First-principles data

Within PET-MAD-S 1.6 (machine-learned potential), InGa2AsPSb (space group Pmm2) (1 + 1 superlattice) is found to have a ΘD (elastic) of 281.2 K. Within DFT (PBEsol), W3Nb (space group #71) is found to have a ΘD (elastic) of 367.3 K. Ni2Co2ZrMg (space group #44) (1 + 1 superlattice) was studied in EAM (force field), where its ΘD (elastic) equals 402.9 K. MgCd3Se2S2 (space group #160) (2 + 2 superlattice) was studied in DFT (PBEsol), where its ΘD (elastic) equals 211.0 K. Within PET-OMAD-S (machine-learned potential), Ca2Al2Ga2SnGe (space group Cmmm) (1 + 1 superlattice) is found to have a ΘD (elastic) of 313.8 K. LuScCu2Si2 (space group P-3m1) (1 + 1 superlattice) was studied in SevenNet-0 (machine-learned potential), where its ΘD (elastic) equals 299.1 K. Cu2CaBaAsSb (space group #51) (1 + 1 superlattice) was studied in PET-OMat-S (machine-learned potential), where its ΘD (elastic) equals 264.1 K. GaInAs2 (space group #156) (1 + 1 superlattice) was studied in r2SCAN meta-GGA, where its ΘD (elastic) equals 282.7 K. Cu2LaCaGe4 (space group #38) was studied in PET-OMat-S (machine-learned potential), where its ΘD (elastic) equals 291.1 K. Ca4Ba2SeTe5 (space group #12) was studied in PET-OMAD-S+D3(BJ) (machine-learned potential), where its ΘD (elastic) equals 227.5 K. Within DFT (PBEsol), VPd2 (space group Immm) is found to have a ΘD (elastic) of 410.8 K. NbMoIr2Co4 (space group Pm) (1 + 1 superlattice) was studied in SevenNet-0 (machine-learned potential), where its ΘD (elastic) equals 272.3 K. Within DFT (PBEsol), Sc2NiPd (space group P4/mmm) (1 + 1 superlattice) is found to have a ΘD (elastic) of 351.8 K. Within PET-OMat-S (machine-learned potential), Co2Ir2SiGe (space group #99) (1 + 1 superlattice) is found to have a ΘD (elastic) of 307.5 K. Within EAM (force field), FeCo2Pt2Pd3 (space group I4mm) (1 + 1 superlattice) is found to have a ΘD (elastic) of 306.8 K. V4InGaC2 (space group P-6m2) (1 + 1 superlattice) was studied in MACE-MPA-0 (machine-learned potential), where its ΘD (elastic) equals 508.3 K. YLuGe2 (space group Pmma) (1 + 1 superlattice) was studied in DFT (PBEsol), where its ΘD (elastic) equals 325.7 K. Within PET-OMat-S (machine-learned potential), K2Tl2SeS (space group #26) (1 + 1 superlattice) is found to have a ΘD (elastic) of 122.4 K. Within MACE-MPA-0 (machine-learned potential), Ag4InGa (space group Amm2) (1 + 1 superlattice) is found to have a ΘD (elastic) of 164.2 K. Within SevenNet-l3i5 (machine-learned potential), Au2TiSc (space group #25) (1 + 1 superlattice) is found to have a ΘD (elastic) of 189.6 K. AuCdTi4 (space group #123) (1 + 1 superlattice) was studied in DFT (PBEsol), where its ΘD (elastic) equals 310.2 K. Ca6Mg2CN (space group P4/mmm) (1 + 1 superlattice) was studied in DFT (PBEsol), where its ΘD (elastic) equals 394.6 K. Cd2RbCsSb2 (space group #99) was studied in optB88-vdW, where its ΘD (elastic) equals 135.5 K. Within DFT (PBEsol), RuHfSi (space group #187) is found to have a ΘD (elastic) of 331.7 K.